Calculated properties

[rigid-ion Morse (force field)] GeTiO₄ (No. 20) (remark: doubtful): V/N = 22 Å3/atom
[r2SCAN] AgInGeSe₄ (No. 82), +1% strain applied along the [001] axis: V/N = 27 Å3/atom
[PET-OMat-S+D3(BJ) (machine-learned potential)] Al₅AsSb₄ (No. 82): V/N = 28 Å3/atom
[r2SCAN] Ag₂TaPO₆ (No. 2): V/N = 14 Å3/atom
[PBEsol] Rb₂PdH₆ (No. 225), P = 3 GPa: V/N = 14 Å3/atom
[EAM (force field)] NiCuAl₂ (No. 160) (remark: doubtful: it relaxed to a cell whose proportions differ from the given one's by over 8%): V/N = 14 Å3/atom
[SevenNet-l3i5 (machine-learned potential)] IrPtSi₂ (No. 31): V/N = 15 Å3/atom
[HSE06] K4NiP2S8 (P-1): V/N = 27 Å3/atom